non-crystalline SiO<sub>2</sub> with 4.1 surface OH groups per square nanometer, reaction O-H* + Hf(OtBu)4 → O-Hf(OtBu)3* + tBuOH (Hf(OtBu)4 = tetrakis(tert-butoxo)hafnium) at a full inhibitor layer of bis(dimethylamino)dimethylsilane (bound by SiMe2(NMe2)2 + H* → SiC4H12N* + C2H7N; 2.1 per nm²), less one molecule per cell,, A = 1.45 nm², P = 10 Pa / transition-state theory on rev-vdW-DF2//r2SCAN+rVV10 (remark: not checked against measurements; crowded by its periodic images; one patch of a glass that a learned potential made; the reference layer relaxed to a lower form; the slab has a lower form; with estimated vibrations) / Arrhenius parameter E<sub>a</sub> for the rate constant from the adsorbed state at 250 °C 0.62 eV / common logarithm of the forward reaction rate coefficient (per second, from the adsorbed state) at 250 °C 5.6
β-Si<sub>3</sub>N<sub>4</sub>(0001) with surface group densities of 6.0 nm⁻² (OH) and 6.0 nm⁻² (NH), reaction Ru(chd)(CO)3 → Ru(chd)(CO)2* + CO (Ru(chd)(CO)3 = tricarbonyl(1,3-cyclohexadiene)ruthenium), A = 1.50 nm², P = 10 Pa / transition-state theory on optB88-vdW//r2SCAN+rVV10 (remark: r2SCAN+rVV10 missed its lab check on sticking probabilities; the slab has a lower form) / Arrhenius parameter E<sub>a</sub> for the rate constant from the adsorbed state at 250 °C 1.44 eV / common logarithm of the forward reaction rate coefficient (per second, from the adsorbed state) at 250 °C -0.6 / log10 of the rate constant of the reverse reaction in s⁻¹ at 250 °C 10.8 / log10 of the fraction of impinging molecules that react at 250 °C -12.3
bare Ru(0001), reaction C6H9* + H2O → hexyne + OH* at a full inhibitor layer of 3-hexyne (bound by hexyne → C6H9* + ½ H2; 3.2 per nm²), 1.57 nm² cell, gas at 10 Pa / transition-state theory on optB88-vdW//r2SCAN+rVV10 (remark: r2SCAN+rVV10 missed its lab check on layers' densities and losses; a higher saddle may lie on the way) / Arrhenius parameter E<sub>a</sub> for the rate constant from the adsorbed state at 250 °C 0.73 eV / common logarithm of the forward reaction rate coefficient (per second, from the adsorbed state) at 250 °C 5.7 / log10 of the rate constant of the reverse reaction in s⁻¹ at 250 °C 3.1 / log10 of the fraction of impinging molecules that react at 250 °C -15.0
bare (110) face of tungsten, reaction [C5H4N]* + HfCp2Me2 → Me* + [C5H4N]Hf(C5H5)2Me* (HfCp2Me2 = bis(cyclopentadienyl)dimethylhafnium) at a full inhibitor layer of pyridine (bound by pyridine → C5H4N* + ½ H2; 4.7 per nm²), A = 1.48 nm², P = 10 Pa / transition-state theory on rev-vdW-DF2//r2SCAN+rVV10 (remark: not checked against measurements; a higher saddle may lie on the way; from a constrained structure, not a true saddle; with estimated vibrations) / Arrhenius parameter E<sub>a</sub> for the rate constant from the adsorbed state at 250 °C 2.38 eV / common logarithm of the forward reaction rate coefficient (per second, from the adsorbed state) at 250 °C -12.9 / log10 of the rate constant of the reverse reaction in s⁻¹ at 250 °C 8.5 / log10 of the forward turnover frequency in s⁻¹ at 250 °C, neglecting the reverse reaction -22.1